Calculated properties

We ran r²SCAN on an O atom (bonded to 1 In, 1 Ga and 1 Zn; 3.47 Å from the defect) at interstitial H (charge +1; as a hydroxyl; nearest metals Ga at 2.4 Å, In at 2.6 Å, Ga at 2.7 Å, Ga at 2.7 Å and In at 3.2 Å) in a-InGaZnO (In:Ga:Zn = 3:2:1) (remark: such values missed their lab check; a learned potential made the glass) and found that its quadrupole coupling C_Q of ¹⁷O is 4.70 MHz and its field-gradient asymmetry η is 0.78.
When an O atom (bonded to 1 In and 2 Ga; to 2 In and 2 Ga without the defect; 3.74 Å from the defect) at an O vacancy (charge 0; the missing O was bonded to 2 In and 1 Ga; nearest metals In at 1.8 Å, Ga at 1.8 Å, In at 2.5 Å, Ga at 3.6 Å and Ga at 3.6 Å) in amorphous In-Ga oxide (In:Ga = 1:2) is calculated with r²SCAN (remark: such values missed their lab check; a learned potential made the glass), the quadrupole coupling C_Q of ¹⁷O is 3.46 MHz and the field-gradient asymmetry η is 0.83.